{"formula": "SiCl3N(C(CH3)(NCH3))(CH3) adsorbed on Si-terminated CoSi2(111)", "xc": "rev-vdW-DF2", "remark": "a lower, chelated state may have been missed", "change in zero-point vibrational energy (ZPVE) upon adsorption [eV]": 0.03, "q_ads (Bader) [e]": -1.16, "ΔWF on adsorption, 1.49 nm² per adsorbate [eV]": -0.43, "highest harmonic vibrational frequency of the adsorbate [cm^-1]": 3034}
{"formula": "chd adsorbed on Ru(10-11)", "case": "chd: 1,3-cyclohexadiene", "xc": "rev-vdW-DF2", "remark": "some starts fell apart, so it may be short-lived", "change in zero-point vibrational energy (ZPVE) upon adsorption [eV]": -0.07, "q_ads (Bader) [e]": -0.47, "ΔWF on adsorption, 0.93 nm² per adsorbate [eV]": -1.11, "highest harmonic vibrational frequency of the adsorbate [cm^-1]": 3023}
{"formula": "Hf/N-terminated HfN(100) with adsorbed (CH₃)₂NNH₂", "xc": "rev-vdW-DF2", "remark": "the program warned about an electronic state", "change in zero-point vibrational energy (ZPVE) upon adsorption [eV]": 0.06, "q_ads (Bader) [e]": -0.12, "ΔWF on adsorption, 1.03 nm² per adsorbate [eV]": -0.67, "highest harmonic vibrational frequency of the adsorbate [cm^-1]": 3268}
{"formula": "HI on the Sc/Si-terminated ScSi(010) surface (c < a < b setting)", "xc": "rev-vdW-DF2", "change in zero-point vibrational energy (ZPVE) upon adsorption [eV]": 0.01, "q_ads (Bader) [e]": -0.26, "ΔWF on adsorption, 1.16 nm² per adsorbate [eV]": 0.02, "highest harmonic vibrational frequency of the adsorbate [cm^-1]": 1553}
{"formula": "Al/Ir-terminated IrAl(110) with adsorbed Al(CH₂CHCH₂)Cl₂", "xc": "rev-vdW-DF2", "change in zero-point vibrational energy (ZPVE) upon adsorption [eV]": 0.03, "q_ads (Bader) [e]": -0.05, "ΔWF on adsorption, 1.02 nm² per adsorbate [eV]": 0.19, "highest harmonic vibrational frequency of the adsorbate [cm^-1]": 3059}
{"formula": "adsorbed 1,3-C6H8 (cyclohexadiene) on Rh(211)", "case": "chd: 1,3-cyclohexadiene", "xc": "rev-vdW-DF2", "change in zero-point vibrational energy (ZPVE) upon adsorption [eV]": 0.01, "q_ads (Bader) [e]": -0.05, "ΔWF on adsorption, 1.07 nm² per adsorbate [eV]": -0.76, "highest harmonic vibrational frequency of the adsorbate [cm^-1]": 3065}
{"formula": "N/Ti-terminated TiN(100) with adsorbed CO", "xc": "rev-vdW-DF2", "change in zero-point vibrational energy (ZPVE) upon adsorption [eV]": 0.06, "q_ads (Bader) [e]": -0.27, "ΔWF on adsorption, 1.07 nm² per adsorbate [eV]": 0.28, "highest harmonic vibrational frequency of the adsorbate [cm^-1]": 1961}
{"formula": "Co/Si-terminated CoSi(100) with adsorbed SiHCl₃", "xc": "rev-vdW-DF2", "remark": "a pose with a barely broken bond is lower; some starts fell apart, so it may be short-lived", "change in zero-point vibrational energy (ZPVE) upon adsorption [eV]": -0.01, "q_ads (Bader) [e]": -0.56, "ΔWF on adsorption, 1.17 nm² per adsorbate [eV]": 0.49, "highest harmonic vibrational frequency of the adsorbate [cm^-1]": 2175}
{"formula": "CO₂ adsorbed on Si-terminated PtSi(011) (axes b < a < c)", "xc": "rev-vdW-DF2", "change in zero-point vibrational energy (ZPVE) upon adsorption [eV]": -0.01, "q_ads (Bader) [e]": -1.40, "ΔWF on adsorption, 1.58 nm² per adsorbate [eV]": 0.43, "highest harmonic vibrational frequency of the adsorbate [cm^-1]": 1737}
{"formula": "HMe-amd adsorbed on Cu(111)", "case": "HMe-amd: N,N'-dimethylacetamidine", "xc": "rev-vdW-DF2", "change in zero-point vibrational energy (ZPVE) upon adsorption [eV]": 0.03, "q_ads (Bader) [e]": 0.05, "ΔWF on adsorption, 0.9 nm² per adsorbate [eV]": -1.62, "highest harmonic vibrational frequency of the adsorbate [cm^-1]": 3169}
{"formula": "BCl₃ adsorbate on Ni(111)", "xc": "rev-vdW-DF2", "change in zero-point vibrational energy (ZPVE) upon adsorption [eV]": -0.02, "q_ads (Bader) [e]": -0.50, "ΔWF on adsorption, 0.85 nm² per adsorbate [eV]": -0.24, "highest harmonic vibrational frequency of the adsorbate [cm^-1]": 568}
{"formula": "SiI₃N(C(CH₃)(NCH₃))(CH₃) fragment on Ni–Si-terminated NiSi (111)", "xc": "rev-vdW-DF2", "remark": "a lower, chelated state may have been missed; some starts fell apart, so it may be short-lived", "change in zero-point vibrational energy (ZPVE) upon adsorption [eV]": -0.01, "q_ads (Bader) [e]": -1.15, "ΔWF on adsorption, 1.54 nm² per adsorbate [eV]": -0.50, "highest harmonic vibrational frequency of the adsorbate [cm^-1]": 3025}
{"formula": "CoCp2 adsorbed on Co(0001)", "xc": "rev-vdW-DF2", "change in zero-point vibrational energy (ZPVE) upon adsorption [eV]": 0.08, "q_ads (Bader) [e]": 0.36, "ΔWF on adsorption, 1.33 nm² per adsorbate [eV]": -1.78, "highest harmonic vibrational frequency of the adsorbate [cm^-1]": 3159}
{"formula": "SiH₂F₂ adsorbed on the Si-terminated (112) surface of tetragonal WSi₂", "xc": "rev-vdW-DF2", "change in zero-point vibrational energy (ZPVE) upon adsorption [eV]": 0.01, "q_ads (Bader) [e]": -0.05, "ΔWF on adsorption, 1.24 nm² per adsorbate [eV]": 0.27, "highest harmonic vibrational frequency of the adsorbate [cm^-1]": 2213}
{"formula": "RuCl₃/RuSi(110) (CsCl-type, Ru/Si-terminated)", "xc": "rev-vdW-DF2", "change in zero-point vibrational energy (ZPVE) upon adsorption [eV]": 0.05, "q_ads (Bader) [e]": -1.01, "ΔWF on adsorption, 0.97 nm² per adsorbate [eV]": 0.89, "highest harmonic vibrational frequency of the adsorbate [cm^-1]": 351}
{"formula": "CH(CH₂CH₃)CH₂CH₂CH₂CH₂ ring adsorbed on Ir(111)", "xc": "rev-vdW-DF2", "change in zero-point vibrational energy (ZPVE) upon adsorption [eV]": -0.11, "q_ads (Bader) [e]": 0.09, "ΔWF on adsorption, 1.03 nm² per adsorbate [eV]": -0.93, "highest harmonic vibrational frequency of the adsorbate [cm^-1]": 3015}